crystal, symmetry, case, method, remark, energy of formation [eV per atom]
BiSb3S2Se4, Pm, -, rVV10, -, -0.34
Ga4AlN2As3, R3m, -, PET-OMAD-S (machine-learned potential), -, -0.22
V2NiPt3Si6, Fmm2, -, PBEsol, -, -0.42
monoclinic Cu2ZnIn2Se5, Cm, -, r2SCAN+D4, doubtful: it includes the strain energy of another functional's geometry, -0.59
orthorhombic SrCa2Ir, Cmcm, -, HSE06, doubtful: it includes the strain energy of another functional's geometry, -0.22
triclinic Na3LiH12Si8O24, P1, -, r2SCAN+D3(BJ), doubtful: it includes the strain energy of another functional's geometry, -2.21
trigonal SrLaPt2P2, P-3m1, -, MACE-MPA-0 (machine-learned potential), -, -1.27
TaIrCuNi3, R3m, -, LDA, doubtful: it includes the strain energy of another functional's geometry, -0.27
B8N3P4As, Pmm2, -, MACE-MPA-0 (machine-learned potential), -, -0.23
monoclinic TeAsI, P21/m, "two-dimensional (2D) nanosheet, 1L nanosheet", rVV10, -, -0.19
Cu4SiGeTe6, Cm, -, PET-MAD-S 1.6 (machine-learned potential), -, -0.12
orthorhombic Eu2SeS3, Imm2, -, SOGGA, doubtful: it includes the strain energy of another functional's geometry, -1.47
monoclinic Zr3Ti5Cd4Au4, Pm, -, r2SCAN, -, -0.26
monoclinic MgAgGaSe3, Cm, -, r2SCAN+rVV10, -, -0.80
hexagonal ScAgGe, P-6m2, -, optPBE-vdW, doubtful: it includes the strain energy of another functional's geometry, -0.44
Fe3S, I-4, -, GAM, doubtful: it includes the strain energy of another functional's geometry, 0.18
AlB2-type BaGa2, P6/mmm, -, vdW-DF-cx, doubtful: it includes the strain energy of another functional's geometry, -0.58
cubic TaNb3B4, Pm-3m, -, r2SCAN, -, -0.69
orthorhombic NaGe6, Cmcm, -, r2SCAN, -, 0.02
Cu2GeS2Te, Imm2, -, PBEsol, -, -0.25
wolframite-type ScTaO4, P2/c, -, PBEsol, -, -3.26
monoclinic Pb4SnSe2Te3, C2/m, -, r2SCAN, -, -0.51
orthorhombic Mn3Fe2Co6Ge, Imm2, -, PET-OMat-S (machine-learned potential), -, -0.12
monoclinic Y8Ag2Ga, C2/m, -, PBEsol, -, -0.24